Simulation summary

According to DFT-HSE06, S on Se's site in orthorhombic Sb2Se3 in Pnma (on the 4c site with 3 Sb neighbours at a mean 2.76 Å) (remark: a charge may not be stable; a further charge may be stable) has a highest stable charge q of 2 e and a minimum stable charge state of 0.00 e.

At the DFT-PBEsol level, the band of the Zn-C stretch of CH2 bonded to C and Zn (one mode per cell) at the reacting site before the step ZnEt* → Zn* + Et* (earlier: ZnEt2 dissociates at its bond to Et) on clean Ir(111) surface (1.0 nm² cell) (remark: not checked against measurements) shows an IR intensity per cell with the field normal to the surface of 2.2 km/mol.

According to r2SCAN on HSE06 geometries, the nitrogen–vacancy complex (N(O)–v(O)) in rock-salt MgO (charge +2, spin 1/2, about C2 symmetry, nucleus: Mg with 5 O at 2.08 to 2.13 Å and 1 N at 2.22 Å, 2.22 Å from the atom with the most spin, mean of 2 alike) (remark: the isotropic part lacks core polarization) has an isotropic HFCC of magnesium-25 of 2.51 MHz and a b(²⁵Mg) = (A∥ − a)/2 of -0.14 MHz.

At the LAK on r2SCAN geometries level, an In atom (neighbours O at 2.13, 2.15, 2.16, 2.17, 2.19 and 2.31 Å; nearest metal Ga at 2.95 Å; 2.83 Å from the defect) at interstitial H (charge +1; as a hydroxyl; nearest metals Ga at 2.5 Å, In at 2.6 Å, Ga at 2.6 Å, Ga at 2.7 Å and In at 2.8 Å) in In-Ga-O in the amorphous phase (In:Ga at. ratio 1:1) (remark: such values missed their lab check, which had only other elements; a learned potential made the glass; includes a lasting rearrangement of the glass) shows a quadrupole coupling constant C_Q of ¹¹⁵In of -159 MHz and a quadrupolar asymmetry parameter ηQ of 0.36.

At the rev-vdW-DF2 level, AlH2Cp adsorbed on Al/Ru-terminated RuAl(110) (remark: an adsorbate's ring lies on the surface, and has nearly left its metal) shows a ΔE_ZPE,ads of -0.04 eV, a net Bader charge of the adsorbate of -0.03 e, a ΔΦ upon adsorption (1 adsorbate per 1.01 nm²) of -0.82 eV and a highest harmonic vibrational frequency of the adsorbate of 3080 cm^-1.

At the HSE06 on r2SCAN geometries level, an O atom (bonded to 2 In and 2 Zn at 1.91 to 2.22 Å) in amorphous In-Zn oxide (In:Zn = 1:3) (defect-free, quenched sample 7) (remark: such values missed their lab check; a learned potential made the glass) shows a ¹⁷O quadrupolar coupling constant C_Q of 4.07 MHz.

At the r2SCAN+rVV10 level, a single Ru adatom at a close-packed step of V(110) (remark: this method missed its lab check on metal adatoms) shows an adsorption energy at the base of the step, with respect to an isolated atom (negative means binding) of -7.100 eV.

At the DFT-r2SCAN level, beryllium diffusing by the vacancy mechanism in CTa2 in P-3m1, no. 164 (on Ta's site, paired with a vacancy of Ta) shows a net Bader charge of the Be atom in the transition state of 1.45 e, a magnetic moment of Be at the transition state of 0 Bohr magnetons, a defect relaxation volume in the saddle-point configuration of -5.5 Å³ and a d_min(Be-C) at the TS of 1.93 Å.

According to transition-state theory on PBEsol with r2SCAN+rVV10's prefactor, a single Co adatom on Cu(100) with 0.25 ML Pd substituted into the top layer (remark: not checked against measurements; the added element's arrangement is assumed; the prefactor is assumed, and may be tenfold off) has an atomic exchange rate per path, adatom with surface atom, at 25 °C of 0.53 s⁻¹, an atomic exchange rate per path, adatom with surface atom, at 100 °C of 200 s⁻¹, an atomic exchange rate per path, adatom with surface atom, at 250 °C of 180000 s⁻¹ and an atomic exchange rate per path, adatom with surface atom, at 400 °C of 7.7e+06 s⁻¹.

According to r2SCAN+rVV10, the reaction Si4H10(g) → Si2H5* + Si2H5* (dissociative adsorption; Si2H5 goes to the Si rest atom and Si2H5 to the Si adatom) at an adatom and the nearest rest atom (bare Si and bare Si) on adatom-reconstructed clean Si(111)-2×2 (1.54 nm² cell) (remark: not checked against measurements) has an adsorption energy before reaction (negative if bound) of -0.52 eV and a ΔE_rxn from the separated reactants to the product of -2.39 eV.

According to DFT-PBEsol, anatase TiO2:In,W (2 In and 1 W at Ti sites, 16-formula-unit cell) (lowest arrangement found, stress-free, space group C2, the ideal anatase cell's axes a ≤ b) (remark: not checked against measurements; the cell is polar, so this may be a frozen ferroelectric's response; includes local shifts around the defects) has an ionic polarisation (point-charge model, formal valences) of 2.1 μC/cm2.

At the DFT-r2SCAN level, an O atom (bonded to 2 Ga and 1 Zn; 3.75 Å from the defect) at an O vacancy holding one H (charge +1; as H on metal; the missing O was bonded to 1 In, 1 Ga and 2 Zn; nearest metals Ga at 1.9 Å, Zn at 2.3 Å, In at 2.5 Å, Zn at 2.6 Å and Ga at 3.2 Å) in non-crystalline In–Ga–Zn oxide with [In]:[Ga]:[Zn] = 3:2:1 (remark: such values missed their lab check; a learned potential made the glass; includes a lasting rearrangement of the glass) shows a ¹⁷O quadrupolar coupling constant C_Q of 5.40 MHz and a quadrupolar asymmetry parameter ηQ of 0.28.